GGA-PBEsol predicts that RbFeF6 [R-3m] (on the lattice of RbRuF6) has a C44 of 3.48 GPa and a maximum spin magnetic moment on a single atom of 2.359 μ_B.